{"compound": "LaYAl₂O₆", "space_group": "I4̄2m, tetragonal", "method": "GGA-PBE", "electron effective mass m* [m_0]": 0.68}
{"compound": "CoCdCr₄O₈", "space_group": "F4̄3m, cubic", "method": "HSE06", "remark": "not the ground state", "largest atomic spin magnetic moment [μ_B]": 2.919}